[GW (G0W0@HSE06)] As₄Cd₂GeSn (space group I4̄): computed least direct gap = 0.46 eV, quasiparticle weight at valence top = 0.75, quasiparticle weight at conduction bottom = 0.76
[r2SCAN+rVV10] Ba₅Se₆Y (space group C2/m): computed band gap = 0.00 eV
[r²SCAN] AlFe₈Y₃ (space group R3m) (remark: metallic, and in good metals electrons carry most of the heat): bulk over shear modulus = 1.99, longitudinal sound speed = 4.99 km/s, transverse sound speed = 2.74 km/s, mean sound speed = 3.05 km/s, Debye temperature = 361 K, minimum lattice thermal conductivity = 0.92 W/(m K)
[r²SCAN] Mg3AgZn2 (space group P4/mmm): formation energy = -0.12 eV/atom
[r²SCAN] Ca₁₀Pt₇Si₃ (space group P6₃/mcm): mean Bader basin volume (Ca) = 14.6 Å³, mean Bader basin volume (Pt) = 36.1 Å³, mean Bader basin volume (Si) = 20.0 Å³
[r²SCAN] Mg₈Zr (space group I4/mmm): reflectance (450 nm) = 78 %, reflectance (550 nm) = 75 %, reflectance (633 nm) = 72 %, reflectance (650 nm) = 71 %
[r²SCAN] GaP₂Ta₅ (space group I4/mcm): electrons per atom (filled shells, P 3p) = 3.5, band centre from the Fermi level (filled shells, P 3p) = -5.82 eV
[r²SCAN] CSbZr₂ (space group P6₃/mmc) (remark: metallic, and in good metals electrons carry most of the heat): electronic thermal conductivity by Wiedemann Franz at 300 K = 27 W/(m K), bulk over shear modulus = 2.46, longitudinal sound speed = 5.50 km/s, transverse sound speed = 2.83 km/s, mean sound speed = 3.17 km/s, Debye temperature = 359 K, minimum lattice thermal conductivity = 0.90 W/(m K)
[r²SCAN] Na3GaP2 (space group Ibam): bulk modulus = 27 GPa
[r²SCAN] La2ZrN2S2 (space group I4/mmm): quadrupole coupling size (Zr) = 111 MHz, highest NQR line (Zr) = 33.3 MHz, field gradient Vzz (N) = -4.57 ×10²¹ V/m², field gradient's asymmetry (N) = 0.33, quadrupole coupling size (N) = 2.26 MHz, highest NQR line (N) = 1.88 MHz
[r²SCAN] Sc3Ni7Ga2 (space group R-3m): field gradient Vzz (Ga) = -7.52 ×10²¹ V/m², field gradient's asymmetry (Ga) = 0.00, quadrupole coupling size (Ga) = 31.1 MHz, highest NQR line (Ga) = 15.6 MHz
[r2SCAN+rVV10] KAgTeBr6 (space group P312): electrons per atom (filled shells, Te 5p) = 2.8, electrons per atom (filled shells, Br 4p) = 5.4, band centre from the valence band top (filled shells, Br 4p) = -2.08 eV